DFT results

Q: What does BLYP give for Na2SeO (P-6m2) (at 2.5 GPa) (remark: doubtful: the gap is so narrow that the bands may be crossed or inverted)?
A: The theoretical energy band gap is 0.14 eV.

Task: estimate the PBE0 result for rhombohedral In3GaAlN5 (#160).
Answer: theoretical energy band gap 1.91 eV